According to r2SCAN+rVV10, Ra3V2S8 (R-3m) has a nearest neighbours (V–S) of 2.13 Å and a nearest neighbours (Ra–S) of 3.17 Å.

According to r2SCAN+rVV10, C6H8CoO4 (C2/c) has a nearest neighbours (H–C) of 1.09 Å, a nearest neighbours (C–O) of 1.25 Å and a nearest neighbours (Co–O) of 2.02 Å.

According to r2SCAN+U, AgCuCrF6 (C2/c) has a nearest neighbours (Cr–F) of 1.88 Å, a nearest neighbours (Cu–F) of 1.94 Å and a nearest neighbours (Ag–F) of 2.35 Å.

According to r2SCAN+U+rVV10, BaCuCo2Cl8 (P-1) has a nearest neighbours (Co–Cl) of 2.24 Å, a nearest neighbours (Cu–Cl) of 2.30 Å and a nearest neighbours (Ba–Cl) of 3.25 Å.

According to r2SCAN meta-GGA, CaMn3P2 (C2/m) has a nearest neighbours (Mn–P) of 2.35 Å and a nearest neighbours (Ca–P) of 2.93 Å.

According to r2SCAN meta-GGA, Rb4LiZn3F12 (Im-3m) has a nearest neighbours (Zn–F) of 1.94 Å, a nearest neighbours (Li–F) of 2.16 Å and a nearest neighbours (Rb–F) of 2.90 Å.

According to r2SCAN meta-GGA, Rb3(O2)2F (Immm) has a nearest neighbours (O–O) of 1.33 Å, a nearest neighbours (Rb–O) of 2.73 Å and a nearest neighbours (Rb–F) of 2.87 Å.

At the r2SCAN+rVV10 level, KHfS3 (C2/c) shows a nearest neighbours (S–S) of 2.12 Å, a nearest neighbours (Hf–S) of 2.41 Å and a nearest neighbours (K–S) of 3.05 Å.

At the r2SCAN meta-GGA level, BaSeO3 (R3c) shows a nearest neighbours (Se–O) of 1.72 Å and a nearest neighbours (Ba–O) of 2.74 Å.

At the r2SCAN+rVV10 level, Ra(OH)2·3H2O (Pnma) shows a nearest neighbours (O–H) of 0.97 Å and a nearest neighbours (Ra–O) of 2.78 Å.

According to r2SCAN meta-GGA, YPd2Zn (Pmmn) has a nearest neighbours (Pd–Zn) of 2.62 Å and a nearest neighbours (Y–Pd) of 2.93 Å.

At the r2SCAN+U level, BaMoF7 (P21/c) shows a nearest neighbours (Mo–F) of 1.85 Å and a nearest neighbours (Ba–F) of 2.44 Å.

At the r2SCAN+rVV10 level, C16H20N2O8 (P-1) shows a nearest neighbours (H–O) of 0.97 Å, a nearest neighbours (C–H) of 1.08 Å, a nearest neighbours (C–N) of 1.30 Å, a nearest neighbours (C–O) of 1.35 Å and a nearest neighbours (C–C) of 1.38 Å.

According to r2SCAN+rVV10, C9H18ClN (P21) has a nearest neighbours (H–N) of 1.06 Å, a nearest neighbours (C–H) of 1.09 Å, a nearest neighbours (C–C) of 1.52 Å and a nearest neighbours (H–Cl) of 2.01 Å.

According to r2SCAN meta-GGA, potassium fluorozirconate (Cmcm) has a nearest neighbours (Zr–F) of 2.04 Å and a nearest neighbours (K–F) of 2.70 Å.

At the r2SCAN+rVV10 level, K3TlBi2Se6 (C2/m) shows a nearest neighbours (Tl–Se) of 2.88 Å, a nearest neighbours (Bi–Se) of 2.95 Å and a nearest neighbours (K–Se) of 3.26 Å.

At the r2SCAN meta-GGA level, Ti2MoRh9 (P4/mmm) shows a nearest neighbours (Ti–Rh) of 2.67 Å, a nearest neighbours (Mo–Rh) of 2.68 Å and a nearest neighbours (Rh–Rh) of 2.68 Å.

At the r2SCAN meta-GGA level, BaCa2 (Immm) shows a nearest neighbours (Ba–Ca) of 4.06 Å.

According to r2SCAN meta-GGA, CrPTe (P213) has a nearest neighbours (Cr–P) of 2.48 Å and a nearest neighbours (P–Te) of 2.50 Å.

According to r2SCAN meta-GGA, BaYbZn2Sn2 (P-3m1) has a nearest neighbours (Zn–Sn) of 2.73 Å, a nearest neighbours (Yb–Zn) of 3.06 Å and a nearest neighbours (Ba–Sn) of 3.61 Å.

At the r2SCAN meta-GGA level, TaCoNiRh (Pmmm) shows a nearest neighbours (Ni–Rh) of 2.61 Å and a nearest neighbours (Ta–Co) of 2.61 Å.

According to r2SCAN+rVV10, Tl3IF2 (P21/m) has a nearest neighbours (Tl–F) of 2.45 Å and a nearest neighbours (Tl–I) of 3.42 Å.

At the r2SCAN+rVV10 level, C10H15ClN4OSZn (P-1) shows a nearest neighbours (Zn–Cl) of 2.28 Å.

At the r2SCAN meta-GGA level, TaIrAl2 (P4/mmm) shows a nearest neighbours (Ir–Al) of 2.57 Å and a nearest neighbours (Ta–Al) of 2.86 Å.

According to r2SCAN+rVV10, C20H14N4 (P-1) has a nearest neighbours (C–H) of 1.08 Å, a nearest neighbours (C–N) of 1.31 Å and a nearest neighbours (C–C) of 1.37 Å.

At the r2SCAN meta-GGA level, Sc2Au7Zn12 (P-3) shows a nearest neighbours (Au–Zn) of 2.59 Å and a nearest neighbours (Sc–Au) of 2.92 Å.

According to r2SCAN meta-GGA, Cu6InSn (Pmm2) has a nearest neighbours (Cu–Cu) of 2.54 Å, a nearest neighbours (Cu–In) of 2.71 Å and a nearest neighbours (Cu–Sn) of 2.71 Å.

According to r2SCAN meta-GGA, Sc2Cu3 (Fdd2) has a nearest neighbours (Cu–Cu) of 2.41 Å and a nearest neighbours (Sc–Cu) of 2.69 Å.

According to r2SCAN meta-GGA, WNi9Sn2 (P4/mmm) has a nearest neighbours (Ni–Ni) of 2.50 Å, a nearest neighbours (W–Ni) of 2.50 Å and a nearest neighbours (Ni–Sn) of 2.59 Å.

According to r2SCAN meta-GGA, BaPd4F12 (Im-3m) has a nearest neighbours (Pd–F) of 2.08 Å and a nearest neighbours (Ba–F) of 2.78 Å.

At the r2SCAN+rVV10 level, BaCa2BiAs (P4mm) shows a nearest neighbours (Ca–As) of 2.81 Å, a nearest neighbours (Ba–As) of 3.12 Å and a nearest neighbours (Ca–Bi) of 3.32 Å.

According to r2SCAN+rVV10, Tb5CuBi3 (P-62m) has a nearest neighbours (Cu–Cu) of 2.70 Å, a nearest neighbours (Tb–Cu) of 2.79 Å, a nearest neighbours (Tb–Bi) of 3.14 Å and a nearest neighbours (Tb–Tb) of 3.18 Å.